Computed values

According to PBEsol, the nonpolar Pbcn phase of Hf₀.₅Zr₀.₅O₂ with 3.12% cation-site Al and 1.56% anion-site H substitution (stress-free, one quasi-random Zr16Hf15AlO63H cell) (remark: not checked against measurements) has a total energy relative to the ferroelectric orthorhombic phase (Pca21) of 82.3 meV per formula unit.